DFT results

## monoclinic ordered Ta0.5Nb0.5P (Pc), Sb atom occupying a P lattice site (next to 1 Nb and 5 Ta), substituted fraction x = 1/16
optB86b-vdW results
remark: doubtful: it includes the strain energy of another functional's geometry
energy of substitution: 2.8 eV

## hexagonal Sc6NiGa2 (P-62m), neutral antisite Ni on the Sc sublattice (13-fold site), supercell of 27 atoms
HSE06 results
remark: doubtful
total spin magnetic moment of the cell: 6.957 μB